{"formula": "Ba4YSbO8", "sg": "Cmmm", "xc": "r²SCAN", "average volume per atom [A^3/atom]": 17.1}
{"formula": "V5Pt", "sg": "C2/m", "xc": "WC", "average volume per atom [A^3/atom]": 13.4}
{"formula": "CaMn2P2 (calcium manganese phosphide)", "sg": "I4/mmm, No. 139", "case": "+1% biaxial strain in the (001) plane", "xc": "MACE-MPA-0 (machine-learned potential)", "strain energy [meV atom⁻¹]": 2.041, "average of the two in-plane principal stresses (tension taken as positive) [GPa]": 2.180}
{"formula": "cobalt phosphosulfide", "sg": "Pca21, No. 29", "xc": "mBEEF", "median of the optical transition energies [eV]": 3.920}